Simulation summary

α-cristobalite SiO2(101) surface with 4.9 single silanol groups per nm², band of the bend of OH bonded to Hf and Si (mixed with the Si-O stretch of OH bonded to Si; bend of OH bonded to Si; 2 modes per cell) at the reacting site before the step Hf-O-H* + Hf(NMe2)4 → Hf-O-Hf(NMe2)3* + HNMe2 (earlier: HfCl4 binds at O-H and loses Cl as HCl, then H2O replaces the grafted group's Cl with OH, releasing HCl (three times)), computational cell 1.6 nm² in area by r²SCAN+rVV10 (remark: such values missed their lab check in r2SCAN+rVV10) => intensity-weighted centroid of the harmonic frequencies 1005 cm^-1